DFT results

HSE06 gives the Nb–Si complex (Nb(Zr)–Si(Zr)) in monoclinic zirconia (charge -1, spin 1, about C1 symmetry, nucleus: Zr with 7 O at 2.07 to 2.26 Å, 3.45 Å from the atom with the most spin) (remark: hardly checked against measurements for such a metal; the isotropic part is numerically unsure by about 3 MHz; the isotropic part lacks core polarization) a principal ⁹¹Zr hyperfine value (smallest in size) of -3.29 MHz, a principal ⁹¹Zr hyperfine value (middle in size) of -3.73 MHz and a principal ⁹¹Zr hyperfine value (largest in size) of -4.23 MHz.